formula & space group & method & result \\
\hline
Co$_2$Y$_2$B$_2$CN & P4mm & r2SCAN & mean Bader charge (Y) 1.90 e; mean Bader charge (Co) -0.12 e; mean Bader charge (B) 0.37 e; mean Bader charge (C) -2.23 e; mean Bader charge (N) -2.08 e \\
PdHf$_2$Sb$_3$ & P$\bar{4}$m2 & r2SCAN & states at the Fermi level 0.45 per eV per atom \\
GdScV2O8 & I-4m2 & HSE06 & computed band gap 4.29 eV \\
C$_{14}$H$_{19}$N$_7$ & P$\bar{1}$ & r2SCAN+rVV10 shifted to the HSE06 gap & refractive index at long wavelengths 1.67; electronic permittivity 2.79; refractive index at 589 nm 1.70; birefringence at long wavelengths 0.053; birefringence at 589 nm 0.057; Abbe number 39 \\
NiMgO$_3$ & R$\bar{3}$ & r2SCAN+U & field gradient Vzz (Mg) 0.46 ×10²¹ V/m²; field gradient's asymmetry (Mg) 0.00; quadrupole coupling size (Mg) 2.21 MHz; highest NQR line (Mg) 0.664 MHz; field gradient Vzz (Ni) 0.37 ×10²¹ V/m²; field gradient's asymmetry (Ni) 0.00 \\
Cl2 N2 Pb1 & C2/m & r2SCAN+rVV10 & energy above hull 66 meV/atom; cohesive energy 3.89 eV/atom; density 3.62 g/cm³; formation energy with spin-orbit coupling -0.767 eV/atom \\
YMg3Ag4 & P4/mmm & r2SCAN & absorption of a small sphere in water (400 to 700 nm) 24 μm²/μm³; absorption of a small sphere in water (700 to 1350 nm) 4.0 μm²/μm³ \\
Sn$_2$Sc$_5$As & I4/mcm & r2SCAN & states at the Fermi level per eV per atom of its element (Sc 3d) 1.07; states at the Fermi level per eV per atom of its element (Sn 5s) 0.009; states at the Fermi level per eV per atom of its element (Sn 5p) 0.20; states at the Fermi level per eV per atom of its element (As 4s) 0.005; states at the Fermi level per eV per atom of its element (As 4p) 0.057 \\
BiSn5Se7 & Cmcm & r2SCAN+rVV10 & states at the Fermi level 0.37 per eV per atom \\
CuBa$_2$O$_2$Se & P4/mmm & HSE06 & computed band gap 1.26 eV \\
ZnRbCsI$_4$ & P2$_1$/m & r2SCAN+rVV10 & mean Bader basin volume (Cs) 41.9 Å³; mean Bader basin volume (Rb) 29.9 Å³; mean Bader basin volume (Zn) 15.1 Å³; mean Bader basin volume (I) 54.1 Å³ \\
Ga$_2$RuV$_5$ & P$\bar{4}$m2 & r2SCAN & resistivity times mean free path along worst axis 19.9 ×10⁻¹⁶ Ω m²; spin polarisation of current -15 % \\